Simulation summary

Compound  Space group  System  Method  Remark  Result
C18H10Cl2N2O4  P21/c  at 2 GPa  r²SCAN+D3(BJ)  -  lattice constant a 11.99 Å; lattice constant b 3.480 Å; density 1.975 g/cm³; mean distance to the nearest neighbour 1.200 Å; change in volume -9.322 %
iodide of Millon's base (Hg2NI)  -  on the lattice of Hg2NBr  hybrid DFT (HSE06)  -  mean electron mass 0.24 m_e
antifluorite magnesium germanide  Fm-3m, no. 225  -  SCAN  -  volume 21 Å³/atom
BaPrAlO4  Fmm2, no. 42  -  MACE-MPA-0 (machine-learned potential)  doubtful: it relaxed to a cell whose proportions differ from the given one's by over 8%  volume 14 Å³/atom